Within MACE-MPA-0 (machine-learned potential), orthorhombic Ca₄PSbO [No. 38] (ordering with Amm2 symmetry, 67% of pairs unlike) is found to have a formation energy of -1.68 eV per atom.
Rb2ZnCuCl6 [P-3m1] was studied in SevenNet-l3i5 (machine-learned potential), where its formation energy equals -1.31 eV per atom.
Measurements on CrP (Pnma) find a formation enthalpy of -106.7 kJ/mol (298 K). Within DFT (PBEsol), hexagonal CrP (chromium monophosphide) [No. 187] is found to have a formation energy of -0.60 eV per atom.
tetragonal SnTaSr₂O₆ [No. 123] was studied in AM05 (remark: doubtful: it includes the strain energy of another functional's geometry), where its formation energy equals -2.45 eV per atom.